Compound; Symmetry; System; Method; Remark; Result
Ba2Te2SeS; P1; +2.4% biaxial strain in the (001) plane; GW (G0W0 from r2SCAN); -; computed min. direct gap 2.138 eV
K2PbSnP2; P3m1; -; PET-OMat-S (machine-learned potential); -; "Hill shear modulus 14.59 GPa; Hill Young's modulus E_H 36.25 GPa; C11 51.39 GPa; C12 17.26 GPa; C13 11.16 GPa; C33 34.59 GPa"
TaMoPd2; Cmmm; -; MS-B86bl; -; computed bandgap energy 0.00 eV
SrVNiAs2; I-4m2; -; HSE06; -; computed bandgap energy 0.00 eV
InZn; I41/amd; on the lattice of InSn; r2SCAN; -; "density of states within about 0.2 eV of the Fermi energy 0.455 states/eV per atom; mean magnitude of the group velocity on the Fermi surface 12.89 10⁵ m/s; direction-averaged Drude plasma frequency 8.905 eV; Drude plasma frequency for light polarized in the basal plane 9.248 eV; intraband plasma frequency ω_p (E ∥ c) 8.175 eV; ρ × λ (directional average) 8.463 10⁻¹⁶ Ω m²"
V6Sn2O; P-3m1; lattice fixed to that of Ti6Sn2O; r2SCAN; -; density of states within about 0.2 eV of the Fermi energy 0.748 states/eV per atom
Pb4SnS4Se; R-3m; (0001) plane strained biaxially by -1%; r2SCAN; -; "strain-induced change in total energy 1.388 meV/atom; mean in-plane stress σ_∥ (positive = tensile) -0.837 GPa"
RbMgBi; P4/nmm; (110) plane strained biaxially by -0.75%; PET-OMat-S (machine-learned potential); -; "strain-induced change in total energy 0.470 meV/atom; mean in-plane stress σ_∥ (positive = tensile) -0.281 GPa"
CoRh7; Fm-3m; -; PET-OMat-S (machine-learned potential); not the ground state; lowest optical-branch frequency at the BZ center (negative for an imaginary mode) 106.3 cm⁻¹
CMo2; P-3m1; (10-10) plane strained biaxially by -0.75%; HSE06; -; cell volume per atom 12.1 A^3/atom
AgCu2PS4; Pmn21; (001) plane strained biaxially by -1.6%; PBEsol; -; "strain-induced change in total energy 4.173 meV/atom; mean in-plane stress σ_∥ (positive = tensile) -2.334 GPa"
CdGa4P4Se; R3m; uniaxial strain ∥ [0001]: -0.5%; HSE06; -; computed bandgap energy 2.16 eV